First-principles data

Crystal, Symmetry, Case, Theory, Result
ScZrRuCo intermetallic, No. 99, -, PBEsol+DMFT, long-time d-shell moment in the paramagnet (maximum over sites) 0.213 Bohr magnetons; maximum short-time (τ = 0) d-shell moment 1.443 Bohr magnetons; ratio of the quasiparticle effective mass to the band mass 1.278
Mn4Al4Si3Ge, I4mm, -, PBEsol+DMFT, long-time d-shell moment in the paramagnet (maximum over sites) 1.475 Bohr magnetons; maximum short-time (τ = 0) d-shell moment 2.296 Bohr magnetons; ratio of the quasiparticle effective mass to the band mass 3.309
YFePd6 intermetallic, No. 123, -, PBEsol+DMFT, long-time d-shell moment in the paramagnet (maximum over sites) 3.034 Bohr magnetons; maximum short-time (τ = 0) d-shell moment 3.135 Bohr magnetons
MnFe4B2P, No. 69, "selenium at the phosphorus position (Se_P), 1 in 4", PBEsol+DMFT, long-time d-shell moment in the paramagnet (maximum over sites) 1.792 Bohr magnetons; maximum short-time (τ = 0) d-shell moment 2.503 Bohr magnetons
cesium molybdenum bromide (Cs2MoBr6), No. 225, -, PBEsol+DMFT, long-time d-shell moment in the paramagnet (maximum over sites) 1.914 Bohr magnetons; maximum short-time (τ = 0) d-shell moment 2.343 Bohr magnetons
CoCu2Al4 intermetallic, No. 166, "neutral cobalt vacancy defect (Vac_Co), 28-atom cell", PBEsol+DMFT, long-time d-shell moment in the paramagnet (maximum over sites) 0.389 Bohr magnetons; maximum short-time (τ = 0) d-shell moment 1.370 Bohr magnetons
zirconium nickel antimonide (Zr5NiSb3), No. 193, -, PBEsol+DMFT, long-time d-shell moment in the paramagnet (maximum over sites) 0.077 Bohr magnetons; maximum short-time (τ = 0) d-shell moment 1.065 Bohr magnetons
HfCrAl4 intermetallic, No. 51, "scandium at the hafnium position (Sc_Hf), 12.5% Sc", PBEsol+DMFT, long-time d-shell moment in the paramagnet (maximum over sites) 1.386 Bohr magnetons; maximum short-time (τ = 0) d-shell moment 2.338 Bohr magnetons
CoNi2Zn intermetallic, No. 166, "(11-20) surface, 5.0 Å film", PBEsol+DMFT, long-time d-shell moment in the paramagnet (maximum over sites) 1.520 Bohr magnetons; maximum short-time (τ = 0) d-shell moment 1.831 Bohr magnetons; ratio of the quasiparticle effective mass to the band mass 3.472
TiPtGa intermetallic, No. 194, "(11-20) surface, 6.5 Å film", PBEsol+DMFT, long-time d-shell moment in the paramagnet (maximum over sites) 0.323 Bohr magnetons; maximum short-time (τ = 0) d-shell moment 1.655 Bohr magnetons; ratio of the quasiparticle effective mass to the band mass 1.214
RuSn2 intermetallic, No. 140, "iron at the tin position (Fe_Sn), 1 in 16", PBEsol+DMFT, long-time d-shell moment in the paramagnet (maximum over sites) 2.836 Bohr magnetons; maximum short-time (τ = 0) d-shell moment 2.954 Bohr magnetons
Cu3VSSe3, No. 160, -, PBEsol+DMFT, long-time d-shell moment in the paramagnet (maximum over sites) 0.037 Bohr magnetons; maximum short-time (τ = 0) d-shell moment 1.774 Bohr magnetons
nickel vanadium oxide (NiVO4), No. 15, "(110) surface, 4.5 Å film", PBEsol+DMFT, long-time d-shell moment in the paramagnet (maximum over sites) 0.921 Bohr magnetons; maximum short-time (τ = 0) d-shell moment 1.434 Bohr magnetons
manganese gallium carbide (Mn3GaC), No. 166, -, PBEsol+DMFT, long-time d-shell moment in the paramagnet (maximum over sites) 2.398 Bohr magnetons; maximum short-time (τ = 0) d-shell moment 2.919 Bohr magnetons
manganese sulfide (MnS2), No. 166, -, PBEsol+DMFT, long-time d-shell moment in the paramagnet (maximum over sites) 2.813 Bohr magnetons; maximum short-time (τ = 0) d-shell moment 3.105 Bohr magnetons
manganese palladium telluride (MnPdTe2), No. 160, "bismuth at the tellurium position (Bi_Te) (next to 3 Mn and 1 Pd), 1 in 14", PBEsol+DMFT, long-time d-shell moment in the paramagnet (maximum over sites) 3.801 Bohr magnetons; maximum short-time (τ = 0) d-shell moment 3.918 Bohr magnetons